VTaNbC3 (P-3m1); GGA-PBEsol; atomic volume: 10.3 Å^3/atom
CdGa₂SnO₆ (P3̄m1, #164); rVV10; atomic volume: 12.7 Å^3/atom
Cs₄PdPtH₄ (Cmmm, #65); DFT-LDA; directionally averaged hole effective mass (harmonic mean): 0.726 m₀; Cs₂PdH₂–Cs₂PtH₂ mixing energy (I4/mmm endmembers as reference): -0.423 meV/atom; maximum phonon frequency at Γ (simulation cell): 2048 1/cm
Nb₂AgC (R3̄m, #166); GAM; atomic volume: 15.3 Å^3/atom
Ag₂CuTaTe₄ (P4̄2m, #111); HSE06 hybrid DFT; E_form: -0.37 eV/atom
WAg2Cu (I4/mmm), on the lattice of WRh2Cu; r2SCAN meta-GGA; in-plane ρ0 × λ (⊥ c): 11.09 10⁻¹⁶ Ω m²; ρ0 × λ (∥ c): 16.29 10⁻¹⁶ Ω m²
ZrPdAgSn (F4̄3m, #216); PET-MAD-S 1.6 (machine-learned potential); E_form: -0.41 eV/atom
SnS (P3m1, #156), +1.5% (0001) biaxial strain, out-of-plane dimension fixed; mBEEF; calculated energy band gap: 0.70 eV; vs experiment: unstrained SnS (α, herzenbergite): band gap 1.1 eV (bulk)
VTe₂ (P3̄m1, #164), under +1.2% shear between [11̄00] and [0001]; rVV10; average DOS within approximately ±0.2 eV of the Fermi level: 0.879 states/eV per atom; average Fermi velocity: 1.858 10⁵ m/s; spin polarisation near the Fermi level: 74.44 %; largest local magnetic moment (spin contribution): 1.358 μB; energy relative to the unstrained structure: 0.197 meV/atom; stress in shear: 0.191 GPa
Sn₂S₃Se (P1̄, #2); HSE06+D3(BJ); atomic volume: 22.8 Å^3/atom
Sr₂CdO₃ (Immm, #71); SCAN+rVV10; E_form: -2.48 eV/atom
BeS (P6₃/mmc, #194); MACE-MPA-0+D3(BJ) (machine-learned potential); energy difference ΔE with respect to the wurtzite phase: 480.9 meV/atom
GaAl₄N₅ (Immm, #71), -3% [010] uniaxial strain; PET-OMat-S (machine-learned potential); mean phonon thermal conductivity κph at a temperature of 300 K: 22.56 W/m·K; lattice thermal conductivity (κxx + κyy + κzz)/3 at room temperature with one isotope per element: 22.69 W/m·K
double perovskite Ba₂ZnMoO₆; GGA-PBEsol; VRH Poisson's ratio: 0.306; longitudinal sound velocity vl (polycrystalline): 5.799 km/s; vt (polycrystal): 3.067 km/s; Debye temperature from elastic constants: 432.8 K
ScPtRhIn (F-43m); GGA-PBEsol; softest optical mode frequency at q = 0 (negative if unstable): 106.8 1/cm
WZrO₄ (Imm2, #44), at the lattice parameters of WMoO₄; r2SCAN meta-GGA; average DOS within approximately ±0.2 eV of the Fermi level: 0.262 states/eV per atom